ordered YSc2Al0.5Ga0.5N4 in P1, triclinic; DFT (PBEsol); electron band mass: 0.28 m_0
gallium telluride in R3m, rhombohedral, freestanding sheet, 2 layers; DFT (LDA); electron band mass: 0.25 m_0
WSSe in P-3m1, trigonal, freestanding sheet, 2 layers; DFT (LDA); electron band mass: 0.55 m_0
ordered K0.5Rb0.5YCdAs2 in Cm, monoclinic; AM05; electron band mass: 0.33 m_0